Computed values

| compound | space group | system | method | result | measured |
|---|---|---|---|---|---|
| O₄TiV | I-4m2 | +0.75% biaxial strain in the (001) plane | DFT (r2SCAN) | length of lattice vector a 3.781 Å; cell parameter along the c axis 9.342 Å; density ρ 4.048 g/cm^3; mean NN distance 1.927 Å; shortest Ti–X distance (X in the first shell) 1.933 Å; longest Ti bond length in the first coordination shell 1.999 Å | - |
| NiAs-type niobium(II) sulfide | - | at 5 GPa | DFT (r2SCAN) | length of lattice vector a 3.264 Å; cell parameter along the c axis 6.596 Å; density ρ 6.820 g/cm^3; mean NN distance 2.504 Å; shortest Nb–X distance (X in the first shell) 2.504 Å; longest Nb bond length in the first coordination shell 2.504 Å | NbS (NiAs type, P63/mmc) at ambient pressure: a = 3.32, c = 6.46 Å |